Computed values

Task: estimate the GGA-PBE result for TaNbW<sub>2</sub>Si<sub>8</sub> (#65) (Cmmm-type order, 50% pairs of dissimilar atoms).
Answer: density of states within about 0.4 eV of the Fermi level 0.245 states/eV per atom

Q: What does GGA-PBE give for ScInN<sub>2</sub> (#123)?
A: The volume is 12.3 Å³/atom.

Task: estimate the PBE+D3(BJ) result for CuSe3 (P4/mmm) (remark: doubtful).
Answer: density of states within about 0.2 eV of the Fermi level 0.361 states/eV per atom

Q: What does PET-OMAD-S (machine-learned potential) give for Sn<sub>2</sub>Si<sub>6</sub>C<sub>5</sub>Ge<sub>3</sub> (#156) (remark: doubtful: it includes the strain energy of another functional's geometry)?
A: The formation energy is 0.26 eV/atom.

Task: estimate the GGA-PBEsol result for a freestanding sheet of LaYTe<sub>6</sub>.
Answer: work function 4.91 eV

Q: What does SCAN give for InGaS<sub>2</sub> (#23) (remark: doubtful: it includes the strain energy of another functional's geometry)?
A: The formation energy is -0.56 eV/atom.

Task: estimate the SevenNet-0 (machine-learned potential) result for In<sub>5</sub>Al<sub>3</sub>P<sub>8</sub> (#160) (R3m-type order, 25% pairs of dissimilar atoms).
Answer: shear modulus (Hill average) 29.13 GPa, Young's modulus (Hill average) 76.10 GPa, elastic constant C11 109.6 GPa, elastic constant C12 47.05 GPa, elastic constant C13 41.49 GPa and elastic constant C33 109.0 GPa

Q: What does PET-MAD-S 1.6 (machine-learned potential) give for Hf<sub>3</sub>Ru<sub>2</sub> (#176)?
A: The bulk modulus is 143 GPa.